{"formula": "the aqueous conversion of [Pd(C6H4N3)(H2O)3]⁺ (square planar, singlet, ligand bound by 1 ring N) to [Pd(C6H5N3)(OH)(H2O)2]⁺ (square planar, singlet, ligand bound by 1 ring N, protonated at ring N)", "case": "balanced by liquid water; ligand, in any protonation state: benzotriazole", "xc": "r²SCAN-D4/SMD//B3LYP-D4 with no outer waters", "remark": "not checked against measurements", "ΔG⦵ at 25 °C [kJ mol⁻¹]": -6.3}